Computed values

hybrid DFT (HSE06) run on CaO4Y (Cm) finished: computed min. direct gap = 2.30 eV